Computed values

Crystal	Space group	System	observed	Method	Result
FeTeS	Pmn2₁	-	-	DFT-PBE	lowest Γ-point phonon frequency excluding acoustic modes (imaginary reported as negative) 123.2 cm⁻¹
Sr₂NbZrO₆	P4/mmm	-	-	MACE-MPA-0 (machine-learned potential)	lowest Γ-point phonon frequency excluding acoustic modes (imaginary reported as negative) -80.51 cm⁻¹
ordered In₀.₇₅Ga₀.₂₅Sb₀.₅P₀.₅	Cmm2	P = 2 GPa	-	DFT-PBEsol	lowest Γ-point phonon frequency excluding acoustic modes (imaginary reported as negative) 40.83 cm⁻¹
CaH₂O₂	-	isolated sheet, -1.5% in-plane biaxial strain	-	DFT-PBEsol	lowest Γ-point phonon frequency excluding acoustic modes (imaginary reported as negative) 248.1 cm⁻¹
MgZnO2	P3m1	+1% biaxial strain in the (0001) plane	-	rigid-ion Morse (force field)	lowest Γ-point phonon frequency excluding acoustic modes (imaginary reported as negative) 144.6 cm⁻¹
ordered CuGa₀.₅Al₀.₅O₂	P3̄m1	(0001) plane strained biaxially by +2.4%, remaining dimensions unchanged	-	DFT-PBEsol	lowest Γ-point phonon frequency excluding acoustic modes (imaginary reported as negative) 66.10 cm⁻¹; direction-averaged optical dielectric constant 5.668
PdNiGe2	P4mm	-	-	MACE-MPA-0 (machine-learned potential)	lowest Γ-point phonon frequency excluding acoustic modes (imaginary reported as negative) 77.85 cm⁻¹
ordered Zr₀.₅Ti₀.₅Si₀.₅Ge₀.₅	Pmmm	-	-	PET-OMAD-S (machine-learned potential)	lowest Γ-point phonon frequency excluding acoustic modes (imaginary reported as negative) -62.32 cm⁻¹
anatase hafnium oxide	-	applied [110]–[001] shear of +1.2%	unstrained HfO2 (phase not stated): electronic permittivity 4 (refractive index squared)	DFT-PBEsol	lowest Γ-point phonon frequency excluding acoustic modes (imaginary reported as negative) 117.0 cm⁻¹; direction-averaged optical dielectric constant 4.140
γ-TiCu	P4/nmm	at 3 GPa	-	EAM (force field)	lowest Γ-point phonon frequency excluding acoustic modes (imaginary reported as negative) 174.0 cm⁻¹
ordered PdGe₀.₅Si₀.₅	P2₁/m	-	-	MACE-MPA-0 (machine-learned potential)	lowest Γ-point phonon frequency excluding acoustic modes (imaginary reported as negative) 81.34 cm⁻¹
ordered Ga₂Sn₀.₅Si₀.₅O₅	Amm2	-	-	SevenNet-0+D3(BJ) (machine-learned potential)	lowest Γ-point phonon frequency excluding acoustic modes (imaginary reported as negative) 78.37 cm⁻¹
zinc oxide	-	under uniaxial strain of -0.75% in the [112̄0] direction	-	DFT-PBEsol	lowest Γ-point phonon frequency excluding acoustic modes (imaginary reported as negative) 87.37 cm⁻¹
C15 Au₂Pb	-	biaxially strained by -1% in the (001) plane	-	DFT-r2SCAN	lowest Γ-point phonon frequency excluding acoustic modes (imaginary reported as negative) -26.72 cm⁻¹
hcp osmium	-	biaxially strained by +1% in the (112̄0) plane	-	SevenNet-l3i5 (machine-learned potential)	lowest Γ-point phonon frequency excluding acoustic modes (imaginary reported as negative) 112.5 cm⁻¹
wurtzite Si₀.₅Ge₀.₅	-	biaxially strained by +2.4% in the (101̄0) plane	-	PET-OMat-S (machine-learned potential)	lowest Γ-point phonon frequency excluding acoustic modes (imaginary reported as negative) 76.51 cm⁻¹
Ba₂NiCdC₆	Fm3̄m	-	-	MACE-MPA-0 (machine-learned potential)	lowest Γ-point phonon frequency excluding acoustic modes (imaginary reported as negative) -224.7 cm⁻¹
Ga₂NP	P3m1	-	-	optB88-vdW	lowest Γ-point phonon frequency excluding acoustic modes (imaginary reported as negative) 84.24 cm⁻¹
Cd2SeS	P-4m2	-	-	DFT-PBE	lowest Γ-point phonon frequency excluding acoustic modes (imaginary reported as negative) 48.24 cm⁻¹
GeSSe	P3m1	-	-	PBE+D3	lowest Γ-point phonon frequency excluding acoustic modes (imaginary reported as negative) 145.8 cm⁻¹
Sc5Ga2N7	R-3m	-	-	PET-OMat-S (machine-learned potential)	lowest Γ-point phonon frequency excluding acoustic modes (imaginary reported as negative) -147.5 cm⁻¹
ordered Sn₀.₅Si₁.₅GeC	P3m1	-	-	DFT-r2SCAN	lowest Γ-point phonon frequency excluding acoustic modes (imaginary reported as negative) 65.96 cm⁻¹
Cu₂AuAl	Fm3̄m	-	-	DFT-PBE	lowest Γ-point phonon frequency excluding acoustic modes (imaginary reported as negative) 143.0 cm⁻¹
stishovite (silica)	P4₂/mnm	uniaxial ε_[110] = +2.4%, ε⊥ = 0	unstrained SiO2 (amorphous): electronic permittivity 2.13	DFT-PBEsol	lowest Γ-point phonon frequency excluding acoustic modes (imaginary reported as negative) 222.0 cm⁻¹; direction-averaged optical dielectric constant 3.513